First-principles data

r²SCAN+rVV10 gives KPt3In5Ga in P-3m1, no. 164 a volumetric mass density of 8.41 g cm⁻³, a signed distance to the hull of all other phases (positive above) of 42 meV/atom, an E_coh per atom of 4.05 eV atom⁻¹ and a density of states at the Fermi level of 0.39 per eV per atom.
DFT (r2SCAN) gives TaZnAl2 in P4/mmm, no. 123 a volumetric mass density of 7.97 g cm⁻³, an E_coh per atom of 4.19 eV atom⁻¹ and a density of states at the Fermi level of 0.493 per eV per atom.
DFT (r2SCAN) gives CuSi in Immm a volumetric mass density of 5.52 g cm⁻³, a signed distance to the hull of all other phases (positive above) of 128 meV/atom, an E_coh per atom of 4.20 eV atom⁻¹ and a density of states at the Fermi level of 0.24 per eV per atom.
DFT (r2SCAN) gives K4Pd2GeSi9S24 in P4/n, no. 85 a volumetric mass density of 2.25 g cm⁻³, a signed distance to the hull of all other phases (positive above) of 13 meV/atom and an E_coh per atom of 4.08 eV atom⁻¹.
r²SCAN+rVV10 gives orthorhombic magnesium germanium nitride a volumetric mass density of 4.44 g cm⁻³ and an E_coh per atom of 4.66 eV atom⁻¹. Experiment gives it a density of 4.41 g/cm³ (X-ray density, X-ray powder diffraction).
DFT (r2SCAN) gives La4InAlTiTa4O20 in P-1, no. 2 a volumetric mass density of 6.36 g cm⁻³ and an E_coh per atom of 6.98 eV atom⁻¹.
DFT (r2SCAN) gives V2W in P-3m1 a volumetric mass density of 11.18 g cm⁻³, a signed distance to the hull of all other phases (positive above) of 0 meV/atom, an E_coh per atom of 5.83 eV atom⁻¹ and a density of states at the Fermi level of 1.12 per eV per atom.
DFT (r2SCAN) predicts that CaPb3W4O16 in P-4, no. 81 has a volumetric mass density of 7.86 g cm⁻³, a signed distance to the hull of all other phases (positive above) of 5 meV/atom and an E_coh per atom of 5.94 eV atom⁻¹.
DFT (r2SCAN) gives Be2Sc2Al4O11 in C2/c, no. 15 a volumetric mass density of 3.73 g cm⁻³, a signed distance to the hull of all other phases (positive above) of 80 meV/atom and an E_coh per atom of 6.54 eV atom⁻¹.
DFT (r2SCAN) predicts that Y3Ga3Mo2O12 in Ia-3d has a volumetric mass density of 5.85 g cm⁻³, a signed distance to the hull of all other phases (positive above) of 70 meV/atom and an E_coh per atom of 6.01 eV atom⁻¹.
DFT (r2SCAN) gives Gd4NiHf2O12 in P1 a volumetric mass density of 8.52 g cm⁻³, a signed distance to the hull of all other phases (positive above) of 58 meV/atom and an E_coh per atom of 6.84 eV atom⁻¹.
r²SCAN+rVV10 gives Na3CuTe2 in I4_132, no. 214 a volumetric mass density of 3.64 g cm⁻³, a signed distance to the hull of all other phases (positive above) of 101 meV/atom and an E_coh per atom of 2.84 eV atom⁻¹.
DFT (r2SCAN) gives Hf2Ta2GaC3 in P6_3/mmc, no. 194 a volumetric mass density of 12.81 g cm⁻³, an E_coh per atom of 7.63 eV atom⁻¹ and a density of states at the Fermi level of 0.30 per eV per atom.
r²SCANh predicts that RaCa7W8O32 in C2, no. 5 has a volumetric mass density of 6.36 g cm⁻³ and a signed distance to the hull of all other phases (positive above) of 23 meV/atom.
DFT-PBEsol gives Y2NiCuC2 in I4/mmm a volumetric mass density of 5.92 g cm⁻³, a signed distance to the hull of all other phases (positive above) of 167 meV/atom and a density of states at the Fermi level of 0.68 per eV per atom.
r²SCAN+U gives Ba8Cu4(NO4)(AsO4)7 in Pm, no. 6 a volumetric mass density of 4.54 g cm⁻³ and a signed distance to the hull of all other phases (positive above) of 49 meV/atom.